DFT results

r²SCAN+rVV10 predicts that the reaction Si-O + HF → Si-F + H-O of one molecule with one Si-O bond in glassy CaMgSi₂O₆ (scission of a representative 1.65 Å bond, with 4 O around the attacked silicon and 2 Si subtending 121° at the leaving oxygen) (remark: not checked against measurements; a learned potential made the glass; other bonds change too; the search is unsure in glasses with a metal) has an energy of the molecule beside the bond before it reacts (relative to the free gas and the empty glass) of -0.81 eV.

r²SCAN+rVV10 predicts that the reaction Ge-O + HCl → Ge-Cl + H-O of one molecule with one Ge-O bond in glassy GeO₂ (for one 1.75 Å Ge–O bond chosen for its low-energy transition state, attacked Ge coordinated by 4 O, leaving O by 2 Ge, Ge–O–Ge angle 119°) (remark: not checked against measurements; a learned potential made the glass) has an energy of the molecule beside the bond before it reacts (relative to the free gas and the empty glass) of -0.48 eV.

PBE0-D3(BJ) on r²SCAN+rVV10 geometries gives the reaction Si-O + HCl → Si-Cl + H-O of one molecule with one Si-O bond in amorphous Si₂₈B₆P₄O₇₅ (BPSG, 3 B : 2 P : 14 Si) (scission of a representative 1.61 Å bond, with 4 O around the attacked silicon and 2 Si subtending 147° at the leaving oxygen) (remark: not checked against measurements; the glass is a bond-switching model) an energy of the molecule beside the bond before it reacts (relative to the free gas and the empty glass) of -0.38 eV.

r²SCAN on r²SCAN+rVV10 geometries predicts that the reaction Si-C + H2S → Si-SH + H-C of one molecule with one Si-C bond in amorphous silicon oxycarbide with 9% C and no H (modelled as Si42C10O64) (at one 1.93 Å bond picked as typical, with the attacked Si bonded to 2 O and 2 C, and the leaving C to 4 Si at angles of 108°, 111° and 127° to the bond) (remark: not checked against measurements; the glass is a bond-switching model) has an energy of the molecule beside the bond before it reacts (relative to the free gas and the empty glass) of -0.11 eV.

rev-vdW-DF2 on r²SCAN+rVV10 geometries predicts that the reaction Mg-O + H2 → Mg-H + H-O of one molecule with one Mg-O bond in glassy MgSiO₃ (one typical site: 1.99 Å bond, attacked Mg with 5 O neighbors, leaving O with 1 Si and 2 Mg neighbors, angles to the bond 121° and 145°) (remark: not checked against measurements; a learned potential made the glass; the search is unsure in glasses with a metal) has an energy of the molecule beside the bond before it reacts (relative to the free gas and the empty glass) of 0.30 eV.

rev-vdW-DF2 on r²SCAN+rVV10 geometries gives the reaction Si-H + H2S → Si-SH + H2 of one molecule with one Si-H bond in a-Si:H with 10 at.% H (H₁₂Si₁₀₈ model) (one 1.5 Å bond taken for a low-energy product, attacked Si (1 H and 3 Si neighbours) and leaving H (1 Si neighbours)) (remark: not checked against measurements; a learned potential made the glass; other bonds change too; some cells of the glass have a lower form) an energy of the molecule beside the bond before it reacts (relative to the free gas and the empty glass) of -0.40 eV.

PBE0-D3(BJ) on r²SCAN+rVV10 geometries predicts that the reaction Si-C + HBr → Si-Br + H-C of one molecule with one Si-C bond in hydrogenated amorphous silicon carbide (SiC:H) with 42% H (modelled as Si40C44H60) (at one 1.88 Å bond picked for a low transition state, with the attacked Si bonded to 3 C and 1 Si, and the leaving C to 2 H and 2 Si at angles of 111°, 111° and 112° to the bond) (remark: not checked against measurements; the glass is a bond-switching model) has an energy of the molecule beside the bond before it reacts (relative to the free gas and the empty glass) of -0.36 eV.

r²SCAN on r²SCAN+rVV10 geometries predicts that the reaction Si-N + H2 → Si-H + H-N of one molecule with one Si-N bond in non-crystalline SiCN hydrogenated to 21 at.% H (cell formula Si₄₆N₃₂C₂₆H₂₈) (at one 1.84 Å bond picked for a low product, with the attacked Si bonded to 1 N and 3 C, and the leaving N to 3 Si at angles of 84° and 132° to the bond) (remark: not checked against measurements; the glass is a bond-switching model; this glass's gap and easiest reactions may be those of defects) has an energy of the molecule beside the bond before it reacts (relative to the free gas and the empty glass) of 0.03 eV.